{"formula": "Ti2VC2", "sg": "No. 12", "xc": "PBEsol+DMFT", "largest persistent d-electron local moment in the paramagnet [μB]": 0.289, "maximum instantaneous local moment of a d shell [μB]": 1.810, "effective mass enhancement": 1.245}
{"formula": "ZrTi2Mo", "sg": "No. 123", "case": "W on the Ti site (W_Ti), site fraction 1/16", "xc": "PBEsol+DMFT", "largest persistent d-electron local moment in the paramagnet [μB]": 0.192, "maximum instantaneous local moment of a d shell [μB]": 1.758}
{"formula": "MnCoPtAl", "sg": "No. 216", "case": "(110) surface, 6.3 Å slab", "xc": "PBEsol+DMFT", "largest persistent d-electron local moment in the paramagnet [μB]": 3.939, "maximum instantaneous local moment of a d shell [μB]": 4.032}
{"formula": "VO (vanadium(II) oxide)", "case": "(11-20) surface slab, t ≈ 9 Å, outermost O atoms replaced with Se", "xc": "PBEsol+DMFT", "largest persistent d-electron local moment in the paramagnet [μB]": 0.475, "maximum instantaneous local moment of a d shell [μB]": 1.852, "effective mass enhancement": 1.642}